DFT results

r2SCAN+rVV10 run on orthorhombic ordered Mg0.5Hg0.5Se [Pmn21, #31] finished: nearest-neighbour Mg–Se distance = 2.56 Å, nearest-neighbour Hg–Se distance = 2.66 Å